Bi2In9Zn (space group P4/mmm, no. 123) was studied in r²SCAN, where its imaginary part of the dielectric constant due to interband transitions at 0.5 eV equals 170, its imaginary part of the dielectric constant due to interband transitions at 0.75 eV equals 118, its imaginary part of the dielectric constant due to interband transitions at 1 eV equals 73, its imaginary part of the dielectric constant due to interband transitions at 1.25 eV equals 61, its imaginary part of the dielectric constant due to interband transitions at 1.5 eV equals 42 and its imaginary part of the dielectric constant due to interband transitions at 2 eV equals 21.
Within r²SCAN, ordered In0.2Ga0.8 (space group Fmmm, no. 69) is found to have an imaginary part of the dielectric constant due to interband transitions at 0.5 eV of 153, an imaginary part of the dielectric constant due to interband transitions at 0.75 eV of 69, an imaginary part of the dielectric constant due to interband transitions at 1 eV of 58, an imaginary part of the dielectric constant due to interband transitions at 1.25 eV of 57, an imaginary part of the dielectric constant due to interband transitions at 1.5 eV of 45 and an imaginary part of the dielectric constant due to interband transitions at 2 eV of 19.
CaAuGa2 (space group Cmcm) was studied in r²SCAN, where its imaginary part of the dielectric constant due to interband transitions at 0.5 eV equals 20, its imaginary part of the dielectric constant due to interband transitions at 0.75 eV equals 36, its imaginary part of the dielectric constant due to interband transitions at 1 eV equals 32, its imaginary part of the dielectric constant due to interband transitions at 1.25 eV equals 30, its imaginary part of the dielectric constant due to interband transitions at 1.5 eV equals 24 and its imaginary part of the dielectric constant due to interband transitions at 2 eV equals 19.
AlEr2Ni2 (space group Immm, no. 71) was studied in r²SCAN, where its imaginary part of the dielectric constant due to interband transitions at 0.5 eV equals 69, its imaginary part of the dielectric constant due to interband transitions at 0.75 eV equals 46, its imaginary part of the dielectric constant due to interband transitions at 1 eV equals 35, its imaginary part of the dielectric constant due to interband transitions at 1.25 eV equals 28, its imaginary part of the dielectric constant due to interband transitions at 1.5 eV equals 21 and its imaginary part of the dielectric constant due to interband transitions at 2 eV equals 18.
AgGa4Ir3Sr2 (space group P-4m2, no. 115) was studied in r²SCAN, where its imaginary part of the dielectric constant due to interband transitions at 0.5 eV equals 78, its imaginary part of the dielectric constant due to interband transitions at 0.75 eV equals 55, its imaginary part of the dielectric constant due to interband transitions at 1 eV equals 45, its imaginary part of the dielectric constant due to interband transitions at 1.25 eV equals 27, its imaginary part of the dielectric constant due to interband transitions at 1.5 eV equals 24 and its imaginary part of the dielectric constant due to interband transitions at 2 eV equals 17.
CuPt3Sb4Sr2 (space group P-4m2, no. 115) was studied in r²SCAN, where its imaginary part of the dielectric constant due to interband transitions at 0.5 eV equals 53, its imaginary part of the dielectric constant due to interband transitions at 0.75 eV equals 38, its imaginary part of the dielectric constant due to interband transitions at 1 eV equals 25, its imaginary part of the dielectric constant due to interband transitions at 1.25 eV equals 22, its imaginary part of the dielectric constant due to interband transitions at 1.5 eV equals 16 and its imaginary part of the dielectric constant due to interband transitions at 2 eV equals 8.1.
Within r²SCAN, N4Sc2TaTi (space group P2/m, no. 10) is found to have an imaginary part of the dielectric constant due to interband transitions at 3 eV of 2.3 and an imaginary part of the dielectric constant due to interband transitions at 5 eV of 5.2.
AlMg3 (space group Imm2, no. 44) was studied in r²SCAN, where its imaginary part of the dielectric constant due to interband transitions at 0.5 eV equals 119, its imaginary part of the dielectric constant due to interband transitions at 0.75 eV equals 134, its imaginary part of the dielectric constant due to interband transitions at 1 eV equals 75, its imaginary part of the dielectric constant due to interband transitions at 1.25 eV equals 39, its imaginary part of the dielectric constant due to interband transitions at 1.5 eV equals 26 and its imaginary part of the dielectric constant due to interband transitions at 2 eV equals 13.
RuTi2Zn (space group P4/mmm, no. 123) was studied in r²SCAN, where its imaginary part of the dielectric constant due to interband transitions at 3 eV equals 18 and its imaginary part of the dielectric constant due to interband transitions at 5 eV equals 9.7.
Y3Sn4 (space group Cmcm) was studied in r²SCAN, where its imaginary part of the dielectric constant due to interband transitions at 3 eV equals 16 and its imaginary part of the dielectric constant due to interband transitions at 5 eV equals 8.6.
η-NTi4Zn2 was studied in r²SCAN, where its imaginary part of the dielectric constant due to interband transitions at 3 eV equals 13 and its imaginary part of the dielectric constant due to interband transitions at 5 eV equals 7.5.
Within r²SCAN, YPd4Sn12 (space group Im-3) is found to have an imaginary part of the dielectric constant due to interband transitions at 0.5 eV of 100, an imaginary part of the dielectric constant due to interband transitions at 0.75 eV of 76, an imaginary part of the dielectric constant due to interband transitions at 1 eV of 58, an imaginary part of the dielectric constant due to interband transitions at 1.25 eV of 52, an imaginary part of the dielectric constant due to interband transitions at 1.5 eV of 36 and an imaginary part of the dielectric constant due to interband transitions at 2 eV of 31.
Within r²SCAN, Au2PdSn (space group I-4m2) is found to have an imaginary part of the dielectric constant due to interband transitions at 0.5 eV of 31, an imaginary part of the dielectric constant due to interband transitions at 0.75 eV of 33, an imaginary part of the dielectric constant due to interband transitions at 1 eV of 20, an imaginary part of the dielectric constant due to interband transitions at 1.25 eV of 30, an imaginary part of the dielectric constant due to interband transitions at 1.5 eV of 27 and an imaginary part of the dielectric constant due to interband transitions at 2 eV of 17.
Within r²SCAN, Ti2Nb3Ru (space group P63/mmc) is found to have an imaginary part of the dielectric constant due to interband transitions at 3 eV of 22 and an imaginary part of the dielectric constant due to interband transitions at 5 eV of 10.
CuAu4Si (space group P4/mmm) was studied in r²SCAN, where its imaginary part of the dielectric constant due to interband transitions at 3 eV equals 7.0 and its imaginary part of the dielectric constant due to interband transitions at 5 eV equals 4.7.
NbNiP (space group Pnma) was studied in r²SCAN, where its imaginary part of the dielectric constant due to interband transitions at 3 eV equals 17 and its imaginary part of the dielectric constant due to interband transitions at 5 eV equals 9.6.
BaZn2 (space group Imma) was studied in r²SCAN, where its imaginary part of the dielectric constant due to interband transitions at 0.5 eV equals 69, its imaginary part of the dielectric constant due to interband transitions at 0.75 eV equals 55, its imaginary part of the dielectric constant due to interband transitions at 1 eV equals 33, its imaginary part of the dielectric constant due to interband transitions at 1.25 eV equals 20, its imaginary part of the dielectric constant due to interband transitions at 1.5 eV equals 14 and its imaginary part of the dielectric constant due to interband transitions at 2 eV equals 17.
AgCuZn6 (space group Pmm2, no. 25) was studied in r²SCAN, where its imaginary part of the dielectric constant due to interband transitions at 0.5 eV equals 77, its imaginary part of the dielectric constant due to interband transitions at 0.75 eV equals 23, its imaginary part of the dielectric constant due to interband transitions at 1 eV equals 9.8, its imaginary part of the dielectric constant due to interband transitions at 1.25 eV equals 6.5, its imaginary part of the dielectric constant due to interband transitions at 1.5 eV equals 6.9 and its imaginary part of the dielectric constant due to interband transitions at 2 eV equals 25.
Ag2YZn10 (space group Fmmm, no. 69) was studied in r²SCAN, where its imaginary part of the dielectric constant due to interband transitions at 0.5 eV equals 111, its imaginary part of the dielectric constant due to interband transitions at 0.75 eV equals 76, its imaginary part of the dielectric constant due to interband transitions at 1 eV equals 45, its imaginary part of the dielectric constant due to interband transitions at 1.25 eV equals 31, its imaginary part of the dielectric constant due to interband transitions at 1.5 eV equals 23 and its imaginary part of the dielectric constant due to interband transitions at 2 eV equals 18.
Co2Hf3Ir (space group Cmmm, no. 65) was studied in r²SCAN, where its imaginary part of the dielectric constant due to interband transitions at 3 eV equals 17 and its imaginary part of the dielectric constant due to interband transitions at 5 eV equals 12.
CaPt2Sn2 (space group P4/nmm, no. 129) was studied in r²SCAN, where its imaginary part of the dielectric constant due to interband transitions at 0.5 eV equals 50, its imaginary part of the dielectric constant due to interband transitions at 0.75 eV equals 60, its imaginary part of the dielectric constant due to interband transitions at 1 eV equals 39, its imaginary part of the dielectric constant due to interband transitions at 1.25 eV equals 25, its imaginary part of the dielectric constant due to interband transitions at 1.5 eV equals 20 and its imaginary part of the dielectric constant due to interband transitions at 2 eV equals 12.
Within r²SCAN, ScAl5 (space group Cmmm) is found to have an imaginary part of the dielectric constant due to interband transitions at 3 eV of 19 and an imaginary part of the dielectric constant due to interband transitions at 5 eV of 7.0.
Within r²SCAN, ScPdAgAl (space group F-43m) is found to have an imaginary part of the dielectric constant due to interband transitions at 0.5 eV of 68, an imaginary part of the dielectric constant due to interband transitions at 0.75 eV of 32, an imaginary part of the dielectric constant due to interband transitions at 1 eV of 17, an imaginary part of the dielectric constant due to interband transitions at 1.25 eV of 35, an imaginary part of the dielectric constant due to interband transitions at 1.5 eV of 19 and an imaginary part of the dielectric constant due to interband transitions at 2 eV of 7.0.
HfMoSi (space group Pnma, no. 62) was studied in r²SCAN, where its imaginary part of the dielectric constant due to interband transitions at 3 eV equals 17 and its imaginary part of the dielectric constant due to interband transitions at 5 eV equals 10.
CuPdZnZr (space group F-43m, no. 216) was studied in r²SCAN, where its imaginary part of the dielectric constant due to interband transitions at 0.5 eV equals 96, its imaginary part of the dielectric constant due to interband transitions at 0.75 eV equals 46, its imaginary part of the dielectric constant due to interband transitions at 1 eV equals 25, its imaginary part of the dielectric constant due to interband transitions at 1.25 eV equals 16, its imaginary part of the dielectric constant due to interband transitions at 1.5 eV equals 12 and its imaginary part of the dielectric constant due to interband transitions at 2 eV equals 7.9.
Within r²SCAN, Cu11GaLa (space group C2/m, no. 12) is found to have an imaginary part of the dielectric constant due to interband transitions at 0.5 eV of 112, an imaginary part of the dielectric constant due to interband transitions at 0.75 eV of 86, an imaginary part of the dielectric constant due to interband transitions at 1 eV of 52, an imaginary part of the dielectric constant due to interband transitions at 1.25 eV of 39, an imaginary part of the dielectric constant due to interband transitions at 1.5 eV of 26 and an imaginary part of the dielectric constant due to interband transitions at 2 eV of 14.
Mg2Sc5 (space group I4/mmm, no. 139) was studied in r²SCAN, where its imaginary part of the dielectric constant due to interband transitions at 0.5 eV equals 89, its imaginary part of the dielectric constant due to interband transitions at 0.75 eV equals 57, its imaginary part of the dielectric constant due to interband transitions at 1 eV equals 31, its imaginary part of the dielectric constant due to interband transitions at 1.25 eV equals 27, its imaginary part of the dielectric constant due to interband transitions at 1.5 eV equals 23 and its imaginary part of the dielectric constant due to interband transitions at 2 eV equals 16.
IrTa8 (space group I4/mmm, no. 139) was studied in r²SCAN, where its imaginary part of the dielectric constant due to interband transitions at 3 eV equals 15 and its imaginary part of the dielectric constant due to interband transitions at 5 eV equals 13.
AsIrSr (space group I41md, no. 109) was studied in r²SCAN, where its imaginary part of the dielectric constant due to interband transitions at 3 eV equals 6.4 and its imaginary part of the dielectric constant due to interband transitions at 5 eV equals 3.9.
Within r²SCAN, Li3Zn2 (space group R-3m) is found to have an imaginary part of the dielectric constant due to interband transitions at 3 eV of 2.0 and an imaginary part of the dielectric constant due to interband transitions at 5 eV of 3.5.
Ag2AuGa (space group Pnma, no. 62) was studied in r²SCAN, where its imaginary part of the dielectric constant due to interband transitions at 3 eV equals 7.3 and its imaginary part of the dielectric constant due to interband transitions at 5 eV equals 4.2.
Within r²SCAN, CrFe2Mn (space group Immm, no. 71) is found to have an imaginary part of the dielectric constant due to interband transitions at 3 eV of 22 and an imaginary part of the dielectric constant due to interband transitions at 5 eV of 7.7.